LAK on r2SCAN geometries predicts that an In atom (neighbours O at 2.03, 2.05, 2.08, 2.11 and 2.54 Å; nearest metal Zn at 3.05 Å; 3.33 Å from the defect) at an O vacancy (charge +1; the missing O was bonded to 3 In and 1 Zn; nearest metals In at 1.6 Å, In at 2.0 Å, In at 2.8 Å, Zn at 2.8 Å and Zn at 3.3 Å) in a-InGaZnO4 at a low density of 5.24 g/cm³ (remark: a learned potential made the glass; this form is never the stable one in HSE06) has an integrated s spin density within the atom's PAW sphere of 0.001 electrons, a np↑ − np↓ within the atomic PAW sphere of 0.001 electrons and a nd↑ − nd↓ in the atom's PAW sphere of 0.001 electrons.